DFT results

I-covered Si(100) at 13.5 I atoms/nm², starting from the clean p(2×2) buckled-dimer surface, reaction I(g) → I(surface), simulation cell with a 1.18 nm² cross-section parallel to the surface by r²SCAN+rVV10 (remark: this method missed its lab check on metals; a rebuilt layer, which a real surface needn't reach) -> avg. reaction energy, zero to current coverage -2.10 eV
an O vacancy near the interface of amorphous ZrO2 on amorphous Al2O3, 2.0 Å into the amorphous ZrO2 from interface 1, at a site bonded to 3 Zr by r²SCAN (remark: one site in one model; a nearby site is lower; a lower state of another sort isn't counted; not converged with the cell's size; the same calculation in HSE06 missed its lab check) -> U_eff (q = 0) 0.18 eV